Task: estimate the PBEsol result for C substituting for As (site 1 of 3) in In4PAs3 (R3m) (1 in 12).
Answer: substitution energy E<sub>sub</sub> 3.17 eV

Q: What does r2SCAN give for Fe substituting for Ru (8-fold site) in Hf3Ru2 (P-3) (1 in 12)?
A: The substitution energy E<sub>sub</sub> is 0.39 eV.

Q: What does AM05 give for the point defect In<sub>Ge</sub> (site 1 of 3) in ordered Ge<sub>0.75</sub>Si<sub>0.25</sub> (P-6m2, #187) (1 in 24)?
A: The substitution energy E<sub>sub</sub> is 0.82 eV.

Task: estimate the vdW-DF-cx result for Zr substituting for Y in LaYO3 (P3m1) (1 in 6) (remark: doubtful: it includes the strain energy of another functional's geometry).
Answer: substitution energy E<sub>sub</sub> 2.18 eV

Task: estimate the LDA result for the point defect Zn<sub>Al</sub> (next to 1 As and 3 P) in ordered AlP<sub>0.5</sub>As<sub>0.5</sub> (Cm, #8) (under -3.6% of biaxial strain in the (11-20) plane ({110} on the underlying cubic axes), 1 in 18) (remark: doubtful: it includes the strain energy of another functional's geometry).
Answer: substitution energy E<sub>sub</sub> 1.42 eV

Q: What does PET-MAD-S 1.6 (machine-learned potential) give for the point defect Zn<sub>Al</sub> (site 2 of 2) in Al<sub>2</sub>GaScS<sub>6</sub> (R3, #146) (1 in 6)?
A: The substitution energy E<sub>sub</sub> is 2.05 eV.

Q: What does TPSS give for Ca substituting for Sr in cubic SrTiO3 (Pm-3m) (1 in 8) (remark: doubtful: it includes the strain energy of another functional's geometry)?
A: The substitution energy E<sub>sub</sub> is 0.33 eV.

Task: estimate the revPBE result for the point defect Ga<sub>Zn</sub> (site 3 of 4) in ordered Mg<sub>0.125</sub>Zn<sub>0.875</sub>O (Amm2, #38) (1 in 14) (remark: doubtful: it includes the strain energy of another functional's geometry).
Answer: substitution energy E<sub>sub</sub> 0.04 eV

Task: estimate the LDA result for As substituting for Si (site 2 of 3) in Ge7Si3 (Cm) (1 in 9).
Answer: substitution energy E<sub>sub</sub> 0.57 eV

Q: What does LDA give for the point defect Te<sub>As</sub> (site 6 of 7) in Al<sub>3</sub>Ga<sub>4</sub>As<sub>7</sub> (P1, #1) (1 in 14) (remark: doubtful)?
A: The substitution energy E<sub>sub</sub> is 1.01 eV.

Task: estimate the PBEsol result for the point defect P<sub>O</sub> (site 3 of 5) in SiO<sub>2</sub> (C2, #5) (1 in 16) (remark: doubtful).
Answer: substitution energy E<sub>sub</sub> 6.03 eV

Q: What does SevenNet-l3i5 (machine-learned potential) give for the point defect Hf<sub>V</sub> in VLuS<sub>4</sub> (I4<sub>1</sub>/amd, #141) (1 in 6)?
A: The substitution energy E<sub>sub</sub> is -1.26 eV.